First-principles data

Sc2In2S in R-3m, #166 by optPBE-vdW → average volume per atom 23.1 Å³ per atom